[PBEsol] CoFe2Mn2 [No. 69], (010) slab, 7.9 Å thick film: work function = 5.01 eV
[r2SCAN+SOC] LaNRu2Si2 [No. 139], (100) slab, 8.1 Å thick film: work function = 4.27 eV
[r2SCAN] Ag2GaSiSr, thin (100)-oriented layer, thickness t ≈ 9 Å (ordered-cell indices), Pd substitution at the outermost Ag sites: work function = 3.57 eV
[r2SCAN] N3Sc2Zr [No. 164], (10-10) slab, 5.5 Å thick film: work function = 3.73 eV